First-principles data

With DFT-r2SCAN, we obtain for Be3 Ge1 Li6 Si2 [Imm2, orthorhombic] a theoretical electronic band gap of 0.44 eV. With HSE12, we obtain for MgCd3Zn2S6 [P31m] a theoretical electronic band gap of 3.06 eV. With DFT-HSE06, we obtain for the (010) face of ordered Sn0.5Ge0.5Se0.5Te0.5 [R3m, rhombohedral] (slab thickness = 6.3 Å) a theoretical electronic band gap of 0.64 eV. With rev-vdW-DF2, we obtain for the (0001) face of Hf6 In2 N1 [P-3m1, trigonal] (slab thickness = 10.2 Å) a theoretical electronic band gap of 0.00 eV. Calculations on the (100) face of Cd1 Pb4 Te5 [C2/m, monoclinic] (slab thickness = 15.4 Å) with HISS yield a theoretical electronic band gap of 1.09 eV. With rVV10, we obtain for an isolated sheet of Sb1 Sc1 Se2 Te1 [Cm, monoclinic] (3-layer slab) a theoretical electronic band gap of 0.00 eV. Calculations on M'-type YbTaO4 with DFT-HSE06 (remark: 4f levels left out) yield a theoretical electronic band gap of 5.68 eV. Calculations on the (100) face of Ga1 Pd2 Sr2 [C2/c, monoclinic] (slab thickness = 9.8 Å) with WC yield a theoretical electronic band gap of 0.00 eV.